Crystal; Case; Theory; Remark; Δ_subS at 298 K and 1 bar [J/(mol K)]
solid Pb(C14H23)2 (C14H23 has SMILES CC(C)c1cc(C(C)C)c(C(C)C)[cH-]1); molecular crystal, space group P-1, 1 formula unit per primitive cell; rev-vdW-DF2; "this method missed its lab check on differences between like compounds; probably too high, as the crystal has no thermal expansion or disorder; a very soft mode may overstate the entropy and pressure"; 297
sublimation Mn2(C4H14NSi2)4(s) → Mn2(C4H14NSi2)4(g) (C4H14NSi2 has SMILES C[SiH](C)[N-][SiH](C)C); crystalline molecular solid, P-1 symmetry, primitive-cell Z = 1; rev-vdW-DF2; "this method missed its lab check on differences between like compounds; probably too high, as the crystal has no thermal expansion or disorder; the crystal's bond lengths may be wrong, to judge by measurements; a very soft mode may overstate the entropy and pressure"; 296